r2SCAN ΔSCF on r2SCAN+rVV10 geometries gives a V atom (in C4H13N2OV; bonded to 2 N and O, and to O of the surface) of the adsorbed product of the step O-V(NMe2)3* + H2O → O-V(NMe2)2(OH)* + HNMe2 (earlier: V(NMe2)4 binds at O-H and loses NMe2 as HNMe2) on (101) surface of α-cristobalite SiO2 with a single-silanol density of 4.9 nm⁻² (θ = 0.61 nm⁻²) (remark: not checked against measurements; the product may have lower forms; less sure, as electrons probably drifted into a level that the hole pulls down; about the mean of a spin-split line; less sure for a transition metal in a compound) a V 2p3/2 core-level binding energy shift ΔE_B referenced to V coordinated by O and 3 Cl in the free VOCl3 molecule of -3.62 eV and a vanadium 2p3/2 shift, final-state (screening) part, relative to V bonded to O and 3 Cl in gaseous VOCl3 of -1.01 eV.
optB88-vdW on rev-vdW-DF2 geometries gives an ordered monolayer of the thiol C12H26S (R-SH → RS* + ½ H2, R = dodecyl) on bare RuAl(110) (3.99 molecules per nm², 1 per cell) (remark: not checked against measurements; r2SCAN+rVV10's magnetism here may be an artefact; noisy by about 0.05 eV) a surface work function prior to functionalisation of 4.92 eV.
HISS predicts that a selenium-on-zinc antisite defect (Se_Zn) in zinc-blende ZnSe (M_tot = 0 μ_B at q = +2, M_tot = 1 μ_B at q = +1) (remark: a lower electronic state was found; such values missed their lab check) has an E(q = +2, R_eq of q = +1) − E(q = +2, R_eq of q = +2) of 0.81 eV, an electron–phonon coupling strength (Huang–Rhys factor) in charge state +2, from the geometry of charge state +1 of 46, an effective phonon energy at charge +2, +2/+1 configuration coordinate of 17 meV, an E(q = +1, R_eq of q = +2) − E(q = +1, R_eq of q = +1) of 1.00 eV, an electron–phonon coupling strength (Huang–Rhys factor) in charge state +1, from the geometry of charge state +2 of 59 and an effective phonon energy at charge +1, +2/+1 configuration coordinate of 16 meV.
PBEsol on r2SCAN+rVV10 geometries gives perovskite SrTiO3 with 4 Sr replaced by Ba in a supercell of 8 formula units (one quasi-random cell, (110) film at 0% biaxial strain, space group Cc, pseudocubic axes a ≤ b) (remark: not checked against measurements; for one orientation of the dopants) a mean Sr Born charge Z* parallel to a of 2.59 e, a mean strontium dynamical effective charge along the b axis of 2.59 e, a site-averaged BEC of Sr along c of 2.58 e, a mean Ba Born charge Z* parallel to a of 2.77 e, a mean barium dynamical effective charge along the b axis of 2.77 e and a site-averaged BEC of Ba along c of 2.78 e.
rev-vdW-DF2 gives the dissociation of adsorbed Si2H6 into adsorbed SiH3SiH2 and H on Ni/Si-terminated NiSi(111) with 6.9 preadsorbed Cl atoms per nm² (surface cell area 1.16 nm²) (remark: this method missed its lab check on clean surfaces' barriers; the surface itself rearranges) an activation energy from the adsorbed reactant of 0.22 eV.
r2SCAN ΔSCF on r2SCAN+rVV10 geometries predicts that a C atom (in C2H5; bonded to 3 H and C) of the adsorbed product of the step ZnEt2 → ZnEt* + Et* on bare TiN(100) (coverage 0.86 per nm²) (remark: its lab check passed, but had no case like this; the product may have lower forms) has a C 1s core-level binding energy (CLBE, Fermi-level reference, aligned to one measured peak) of 284.99 eV.
LAK with a full core hole on r2SCAN geometries predicts that an O atom (of a hydroxyl; neighbours Ga at 1.88 Å (which has 4 O), In at 2.15 Å (6 O); H at 0.988 Å; 0.99 Å from the defect) at interstitial H (charge +1; as a hydroxyl; nearest metals Ga at 2.4 Å, In at 2.5 Å, Ga at 2.5 Å, Ga at 2.8 Å and Ga at 3.0 Å) in amorphous indium gallium zinc oxide with an atomic ratio of In:Ga:Zn = 2:3:1 (remark: such values missed their lab check; a learned potential made the glass; includes a lasting rearrangement of the glass) has a change in oxygen K-edge X-ray absorption onset energy from that of the same atom without the defect of 1.96 eV and a shift of the intensity-weighted mean energy of the O K-edge absorption vs. the same atom with the defect absent of 0.87 eV.
optB86b-vdW on r2SCAN geometries gives Ge on Si's site in Ti3SiC2 (P63/mmc) (remark: not checked against measurements) a solution energy of Ge relative to bulk Ge and bulk Si of -0.13 eV.